formula  space group  functional  result  measured
W5Si3  I4/mcm  r²SCAN  crystal density 14.38 g/cm^3; E_compound − E_competing phases 175 meV atom⁻¹; cohesive energy Ec 6.73 eV per atom; DOS at the Fermi level 0.68 per eV per atom  density 14.56 g/cm³ (W5Si3-type, D8m, X-ray)
monoclinic K2MoO4  C2/m, #12  r²SCAN  crystal density 3.12 g/cm^3; E_compound − E_competing phases -135 meV atom⁻¹; cohesive energy Ec 4.95 eV per atom  density 3.105 g/cm³ (monoclinic, X-ray powder diffraction)